Calculated properties

| Compound | Symmetry | Theory | Result |
|---|---|---|---|
| GdCoNi₄ | #65 | DFT-r2SCAN | mean density of states in a window of roughly ±0.4 eV centred on E_F 0.805 states/eV per atom; spin polarisation of the electronic states near the Fermi level -56.08 %; highest spin moment of any atom 6.713 μ_B |
| Hf3S4Se2 | C2/m | r2SCAN+D3(BJ) | volume per atom 23.4 Å^3/atom |